Computed values

We ran r²SCAN on a (010)-oriented gamma′-Cu3Al surface (terminated by CuAl over 2 Cu and, on the other side, terminated by 2 Cu over CuAl) and found that its mean surface energy is 1.77 J/m² and its mean tensile surface stress averaged over directions is 2.0 N/m.

We ran r²SCAN on a (310)-oriented W4Mo5 surface (space group I4/mmm, no. 139) (terminated by W2Mo over 3 Mo) and found that its tensile surface stress averaged over directions is 3.0 N/m.

We ran r²SCAN on Au migration by the interstitial mechanism in HfZrO4 (space group Pc) (ordered ferroelectric, charge +3) (remark: r2SCAN's barrier changed by +0.33 eV from the smaller supercell to the larger, so it may not be converged in the cell's size) and found that its migration barrier (along [1 0 0]) is 1.93 eV, its upper bound on the migration barrier (within the (0 1 0) plane) is 2.01 eV and its upper bound on the migration barrier (in all three dimensions) is 3.48 eV.

We ran r²SCAN on a (001)-oriented VWP4 surface (space group Cm, no. 8) (terminated by P over W) and found that its work function is 5.19 eV.